Simulation summary

When wurtzite AlN with Mg on 16.7% of the cation sites and Ta on 8.33% of the cation sites ((0001) film at -2% biaxial strain, one quasi-random Al36Mg8Ta4N48 cell, single domain) is calculated with r2SCAN+rVV10, the clamped-ion contribution to the piezoelectric constant e33 is -0.56 C/m2, the internal-strain part of the piezoelectric stress constant e33 is 1.91 C/m2 and the elastic constant C33 without internal-strain relaxation is 465 GPa. We ran r2SCAN+rVV10 on wurtzite Al0.75Sc0.25N alloyed with Ca and Si at 4.17% and 4.17% of the cation sites, respectively (stress-free, Al32Sc12Si2Ca2N48 SQS supercell, one configuration, monodomain) and found that its clamped-ion contribution to the piezoelectric constant e33 is -0.50 C/m2, its internal-strain part of the piezoelectric stress constant e33 is 2.67 C/m2 and its elastic constant C33 without internal-strain relaxation is 385 GPa. When B-doped wurtzite AlN (25% of cations replaced), dopants in full columns along [0001] (single-domain configuration, supercell of Al36B12N48, σij = 0 for all components) is calculated with r2SCAN+rVV10, the clamped-ion contribution to the piezoelectric constant e33 is -0.46 C/m2, the internal-strain part of the piezoelectric stress constant e33 is 1.67 C/m2 and the elastic constant C33 without internal-strain relaxation is 533 GPa. When polar orthorhombic (Pca21) ZrO2 with Er on 6.25% of the cation sites and compensating vacancies on 1.56% of the O sites ((001) film at -2% biaxial strain, one quasi-random Zr30Er2O63 cell, single domain, axis 1 the long one and 3 along the polarization as counted from fluorite) is calculated with r2SCAN+rVV10 (remark: functionals disagree widely), the clamped-ion contribution to the piezoelectric constant e33 is 0.65 C/m2 and the internal-strain part of the piezoelectric stress constant e33 is -1.57 C/m2. When polar Pca21 ZrO2 containing 12.5 Y atoms per 100 cation sites and 3.12 compensating vacancies per 100 O sites (dopants successively filling adjacent cation sheets normal to [001]) (mechanically free, Zr28Y4O62 cell, monodomain, long axis as 1, polarization as 3, sign of P taken from the fluorite reference) is calculated with r2SCAN+rVV10 (remark: the polar phase is strongly distorted; functionals disagree widely), the clamped-ion contribution to the piezoelectric constant e33 is 0.44 C/m2 and the internal-strain part of the piezoelectric stress constant e33 is 0.38 C/m2. When wurtzite AlN alloyed with Zn and Si at 16.7% and 16.7% of the cation sites, respectively (stress-free, Al32Zn8Si8N48 SQS supercell, one configuration, monodomain) is calculated with r2SCAN+rVV10, the clamped-ion contribution to the piezoelectric constant e33 is -0.56 C/m2, the internal-strain part of the piezoelectric stress constant e33 is 1.75 C/m2 and the elastic constant C33 without internal-strain relaxation is 492 GPa. When polar Pca2₁ HfO2 with cation-site Nb and anion-site N fractions of 3.12% and 1.56% respectively (stress-free, one Hf31NbO63N SQS, monodomain, 1 = long axis, 3 = polarization direction with fluorite as the nonpolar reference) is calculated with r2SCAN+rVV10, the clamped-ion contribution to the piezoelectric constant e33 is 0.63 C/m2, the internal-strain part of the piezoelectric stress constant e33 is -2.01 C/m2 and the elastic constant C33 without internal-strain relaxation is 457 GPa. When polar orthorhombic (Pca21) ZrO2 with In on 6.25% of the cation sites and compensating vacancies on 1.56% of the O sites (ε_biax = +2%, (001) film, one Zr30In2O63 SQS, monodomain, axes: 1 long, 3 along P (P = 0 in fluorite)) is calculated with r2SCAN+rVV10, the clamped-ion contribution to the piezoelectric constant e33 is 0.56 C/m2, the internal-strain part of the piezoelectric stress constant e33 is -2.53 C/m2 and the elastic constant C33 without internal-strain relaxation is 402 GPa. We ran r2SCAN+rVV10 on polar orthorhombic (Pca21) Hf0.5Zr0.5O2 with Ga on 6.25% of the cation sites and compensating vacancies on 1.56% of the O sites (ε_biax = -3%, (001) film, one Hf15Zr15Ga2O63 SQS, monodomain, axes: 1 long, 3 along P (P = 0 in fluorite)) (remark: functionals disagree widely) and found that its clamped-ion contribution to the piezoelectric constant e33 is 0.64 C/m2 and its internal-strain part of the piezoelectric stress constant e33 is -0.67 C/m2. When w-GaN:In with In at 16.7% of cation sites ((0001)-oriented film at +1% biaxial strain, single Ga40In8N48 special quasirandom structure, monodomain) is calculated with r2SCAN+rVV10, the clamped-ion contribution to the piezoelectric constant e33 is -0.82 C/m2, the internal-strain part of the piezoelectric stress constant e33 is 1.84 C/m2 and the elastic constant C33 without internal-strain relaxation is 417 GPa. We ran r2SCAN+rVV10 on wurtzite Al0.67Sc0.33N alloyed with Ca and Si at 4.17% and 4.17% of the cation sites, respectively (stress-free, Al28Sc16Si2Ca2N48 SQS supercell, one configuration, monodomain) and found that its clamped-ion contribution to the piezoelectric constant e33 is -0.52 C/m2, its internal-strain part of the piezoelectric stress constant e33 is 2.89 C/m2 and its elastic constant C33 without internal-strain relaxation is 361 GPa. We ran r2SCAN+rVV10 on wurtzite AlN alloyed with Zn and Si at 16.7% and 16.7% of the cation sites, respectively ((0001)-oriented film at -2% biaxial strain, single Al32Zn8Si8N48 special quasirandom structure, monodomain) and found that its clamped-ion contribution to the piezoelectric constant e33 is -0.64 C/m2, its internal-strain part of the piezoelectric stress constant e33 is 1.53 C/m2 and its elastic constant C33 without internal-strain relaxation is 535 GPa. We ran r2SCAN+rVV10 on wurtzite ZnO with Cd on 25% of the cation sites (stress-free, one quasi-random Zn36Cd12O48 cell, single domain) and found that its clamped-ion contribution to the piezoelectric constant e33 is -0.66 C/m2, its internal-strain part of the piezoelectric stress constant e33 is 2.12 C/m2 and its elastic constant C33 without internal-strain relaxation is 281 GPa. We ran r2SCAN+rVV10 on anion-doped polar o-Hf0.5Zr0.5O2 with 3.12% of the anion sites occupied by N and 1.56% of the O sites vacant as charge compensation (ε_biax = +2%, (001) film, one Hf16Zr16O61N2 SQS, monodomain, axes: 1 long, 3 along P (P = 0 in fluorite)) and found that its clamped-ion contribution to the piezoelectric constant e33 is 0.56 C/m2, its internal-strain part of the piezoelectric stress constant e33 is -2.33 C/m2 and its elastic constant C33 without internal-strain relaxation is 421 GPa. We ran r2SCAN+rVV10 on wurtzite AlN alloyed with Sr and Ge at 4.17% and 4.17% of the cation sites, respectively (stress-free, Al44Sr2Ge2N48 SQS supercell, one configuration, monodomain) and found that its clamped-ion contribution to the piezoelectric constant e33 is -0.45 C/m2, its internal-strain part of the piezoelectric stress constant e33 is 1.94 C/m2 and its elastic constant C33 without internal-strain relaxation is 452 GPa. When polar orthorhombic (Pca21) Hf0.5Zr0.5O2 with Sc on 12.5% of the cation sites and compensating vacancies on 3.12% of the O sites (ε_biax = +2%, (111) film, one Hf14Zr14Sc4O62 SQS, monodomain, axes: 1 long, 3 along P (P = 0 in fluorite)) is calculated with r2SCAN+rVV10 (remark: the polar phase is strongly distorted; functionals disagree widely), the clamped-ion contribution to the piezoelectric constant e33 is 0.45 C/m2 and the internal-strain part of the piezoelectric stress constant e33 is -0.68 C/m2.